compound, case, functional, remark, C_Q (e²qQ/h) of ¹¹⁵In [MHz], EFG tensor asymmetry
amorphous InGaZnO4 (cooled at 270 K/ps), "In atom (with a share of the trapped electrons; neighbours O at 2.12, 2.17, 2.24 and 2.29 Å; nearest metal Zn at 2.60 Å; 1.85 Å from the defect) at an O vacancy (charge 0; the missing O was bonded to 2 In, 1 Ga and 1 Zn; nearest metals Zn at 1.8 Å, In at 1.9 Å, In at 2.7 Å, Ga at 3.3 Å and Ga at 3.5 Å)", r²SCAN, "such values missed their lab check, which had only other elements; a learned potential made the glass; includes a lasting rearrangement of the glass", -349, 0.51